{"compound": "MnAsS₃", "system": "nanosheet", "method": "BLYP", "remark": "not the ground state", "density of states within about 0.4 eV of the Fermi level [states/eV per atom]": 0.543, "spin polarisation near the Fermi level [%]": -70.69, "largest spin moment on one atom [μB]": 2.115}
{"compound": "ThCoAu", "space_group": "P63/mmc", "method": "GGA-PBEsol", "density of states within about 0.4 eV of the Fermi level [states/eV per atom]": 1.104, "spin polarisation near the Fermi level [%]": -23.60, "largest spin moment on one atom [μB]": 0.914}